Task: estimate the DFT (r2SCAN) result for an O atom (bonded to 1 In and 2 Zn; 3.29 Å from the defect) at an O vacancy holding two H (charge 0; as two H on metals; the missing O was bonded to 2 In and 1 Ga; nearest metals Ga at 1.9 Å, In at 2.3 Å, In at 2.3 Å, In at 3.5 Å and Zn at 4.0 Å) in low-density amorphous structure of InGaZnO$_4$ at 4.75 grams per cubic centimetre (remark: not checked against measurements; a learned potential made the glass; with the core hole its sign may differ).
Answer: initial-state O 1s binding-energy shift (relative to its element's mean in the defect-free film) -0.36 eV and initial-state O 1s binding-energy shift (relative to the same atom without the defect) -0.09 eV